Calculated properties

| Crystal | Symmetry | Case | experiment | Functional | Remark | Result |
|---|---|---|---|---|---|---|
| wurtzite CdSe | P63mc | Si substituting for Se, 1 in 18 | undoped CdSe (wurtzite, P63mc): band gap = 1.73 eV (at Γ) | hybrid DFT (HSE06) | doubtful | calculated largest gap near EF 0.615 eV; calculated energy separation between the highest filled and lowest empty states 0.615 eV |
| Ga4Al4Se7S | P3m1 | neutral Se-on-Ga antisite (site 1 of 4), 48-atom cell | - | DFT-LDA | doubtful: the moment doesn't fit the electron count, so bands are partly filled on this k-mesh | calculated largest gap near EF 0.254 eV; calculated energy separation between the highest filled and lowest empty states 0.000 eV |
| hexagonal tripotassium bismuthide | P63/mmc, No. 194 | - | - | DFT (r2SCAN) | - | calculated largest gap near EF 0.444 eV; calculated energy separation between the highest filled and lowest empty states 0.444 eV |
| In6As5Sb | C2, No. 5 | neutral arsenic vacancy (VAs) (site 3 of 5), 36-atom supercell | - | hybrid DFT (HSE06) | - | calculated largest gap near EF 0.553 eV; calculated energy separation between the highest filled and lowest empty states 0.000 eV |
| ordered ZnS0.5Se0.375Te0.125 | Pmm2, No. 25 | neutral selenium vacancy (VSe) (site 2 of 2), 32-atom supercell | - | DFT-LDA | - | calculated largest gap near EF 0.878 eV; calculated energy separation between the highest filled and lowest empty states 0.878 eV |
| CdSn3Zn2O6 | Cm, No. 8 | - | - | r2SCAN+D3(BJ) | - | calculated largest gap near EF 1.479 eV; calculated energy separation between the highest filled and lowest empty states 1.479 eV |
| Al3P2As | Pm | - | - | DD-RSH-CAM | - | calculated largest gap near EF 2.172 eV; calculated energy separation between the highest filled and lowest empty states 2.172 eV |
| CsZn2BO3Cl2 | R32, No. 155 | - | - | hybrid DFT (HSE06) | - | calculated largest gap near EF 5.571 eV; calculated energy separation between the highest filled and lowest empty states 5.571 eV |
| KLaTi2O6 | Amm2, No. 38 | - | - | hybrid DFT (HSE06) | - | calculated largest gap near EF 3.422 eV; calculated energy separation between the highest filled and lowest empty states 3.422 eV |
| Sc2Mn2O7 | Fd-3m, No. 227 | rhenium-for-manganese substitution (ReMn), 1/8 substitution | - | r2SCANh | - | calculated largest gap near EF 0.933 eV; calculated energy separation between the highest filled and lowest empty states 0.933 eV; net magnetic moment of the simulation cell (spin only) 24 μB; highest spin magnetic moment among all atomic sites 2.802 μB |
| B-type scandium sesquioxide | - | - | Sc2O3 (cubic, Ia-3): band gap = 6.0 eV | DFT (r2SCAN) | - | calculated largest gap near EF 4.053 eV; calculated energy separation between the highest filled and lowest empty states 4.053 eV |
| hafnon (hafnium(IV) silicate) | - | - | HfSiO4 (amorphous): band gap = 6.0 eV | DFT (r2SCAN) | - | calculated largest gap near EF 5.997 eV; calculated energy separation between the highest filled and lowest empty states 5.997 eV |
| GaAl6P4As3 | R3m, No. 160 | - | - | DFT-LDA | - | calculated largest gap near EF 1.277 eV; calculated energy separation between the highest filled and lowest empty states 1.277 eV |
| davemaoite (monocalcium silicate) | Pm-3m, No. 221 | cobalt-for-calcium substitution (CoCa), 1/7 substitution | - | HISS | doubtful: the cell's symmetry or starting geometry may have kept it from a lower structure | calculated largest gap near EF 5.182 eV; calculated energy separation between the highest filled and lowest empty states 5.182 eV |
| ordered MoS0.5Te1.5 | P3m1, No. 156 | neutral tellurium vacancy (VTe) (site 2 of 3), 24-atom supercell | - | GW (G0W0 from r2SCAN) | - | calculated largest gap near EF 0.570 eV; calculated energy separation between the highest filled and lowest empty states 0.570 eV |
| Tl2ReCl6 | Fm-3m, No. 225 | zinc-for-thallium substitution (ZnTl), 1/8 substitution | - | DD-RSH-CAM | not the ground state; doubtful: the cell's symmetry or starting geometry may have kept it from a lower structure | calculated largest gap near EF 2.560 eV; calculated energy separation between the highest filled and lowest empty states 2.560 eV |
| Al2WO6 | P42/mnm, No. 136 | - | - | hybrid DFT (HSE06) | - | calculated largest gap near EF 3.027 eV; calculated energy separation between the highest filled and lowest empty states 3.027 eV |
| Pb8S7Se | Cmmm | Cl substituting for S (site 2 of 3), 1 in 14 | - | hybrid DFT (HSE06) | - | calculated largest gap near EF 0.714 eV; calculated energy separation between the highest filled and lowest empty states 0.000 eV |
| zinc-blende ZnS | - | cobalt-for-zinc substitution (CoZn), with 6.25% cobalt | undoped ZnS (β, zincblende, F-43m): band gap = 3.84 eV | DD-r2SCANH | doubtful: the step to a band edge, which was taken from another method's bands, may not hold here | calculated largest gap near EF 3.715 eV; calculated energy separation between the highest filled and lowest empty states 3.715 eV |
| Y3VO6 | R-3 | Cl substituting for O (site 2 of 2), 1 in 24 | - | hybrid DFT (HSE06) | doubtful | calculated largest gap near EF 1.512 eV |
| hexagonal GeSb4Te7 | P-3m1 | - | GeSb4Te7 (amorphous): optical gap = 0.5 eV (film, optical transmission) | hybrid DFT (HSE06) | - | calculated largest gap near EF 0.600 eV; calculated energy separation between the highest filled and lowest empty states 0.600 eV |
| CdSiP2 | I-42d | Ni substituting for Cd, 1 in 10 | undoped CdSiP2 (chalcopyrite, I-42d): band gap = 2.2 eV (0 K) | hybrid DFT (HSE06) | doubtful | calculated largest gap near EF 1.119 eV |
| ordered In0.5Ga0.5S0.125Se0.875 | P1, No. 1 | neutral gallium vacancy (VGa) (site 4 of 4), 32-atom supercell | - | r2SCAN+rVV10 | - | calculated largest gap near EF 0.573 eV; calculated energy separation between the highest filled and lowest empty states 0.000 eV |
| Ac2MnNiO6 | C2/m | - | - | DD-r2SCANH | - | calculated largest gap near EF 2.215 eV; calculated energy separation between the highest filled and lowest empty states 2.215 eV; highest spin magnetic moment among all atomic sites 2.857 μB |
| ZrHgS2 | R-3m, No. 166 | neutral antisite mercury on the zirconium sublattice (HgZr), 28-atom supercell | - | hybrid DFT (HSE06) | - | calculated largest gap near EF 0.738 eV; calculated energy separation between the highest filled and lowest empty states 0.738 eV |
| CsAuH3 | I4/mmm, No. 139 | - | - | hybrid DFT (HSE06) | - | calculated largest gap near EF 3.743 eV; calculated energy separation between the highest filled and lowest empty states 3.743 eV |
| ordered Y3Sc0.5Ga0.5N4 | R-3m, No. 166 | neutral nitrogen vacancy (VN) (site 4 of 4), 48-atom supercell | - | hybrid DFT (HSE06) | - | calculated largest gap near EF 0.797 eV; calculated energy separation between the highest filled and lowest empty states 0.000 eV |
| Li3HTeO4 | P21/m, No. 11 | - | - | DFT-LDA | - | calculated largest gap near EF 3.616 eV; calculated energy separation between the highest filled and lowest empty states 3.616 eV |
| LaB3O6 | C2/c | As substituting for O (site 1 of 3), 1 in 36 | - | hybrid DFT (HSE06) | - | calculated largest gap near EF 2.504 eV; calculated energy separation between the highest filled and lowest empty states 2.504 eV; net magnetic moment of the simulation cell (spin only) 1 μB; highest spin magnetic moment among all atomic sites 0.279 μB |
| Rb2PtH4 | P42/mnm, No. 136 | - | - | hybrid DFT (HSE06) | - | calculated largest gap near EF 4.467 eV; calculated energy separation between the highest filled and lowest empty states 4.467 eV |
| ordered Cd0.5Zn0.5O | Cm, No. 8 | - | - | hybrid DFT (HSE06) | - | calculated largest gap near EF 1.486 eV; calculated energy separation between the highest filled and lowest empty states 1.486 eV |
| Cs2PdI2Cl4 | I4/mmm, No. 139 | - | - | GW (G0W0 from r2SCAN) | - | calculated largest gap near EF 1.604 eV; calculated energy separation between the highest filled and lowest empty states 1.604 eV |